Simulation summary

oxygen vacancy with 2 incorporated fluorine atoms near the interface of amorphous HfO₂ on amorphous Al₂O₃, 0.1 angstroms inside the Al₂O₃ (amorphous) from interface 1 by HSE06 (remark: one site in one model; includes a wider rearrangement of the stack; its depth differs with its charge; not checked against measurements) => BE (positive if bound) vs. 2 separate interstitial F 5.2 Å into a-HfO₂, EF set at the a-HfO₂ CBM -1.43 eV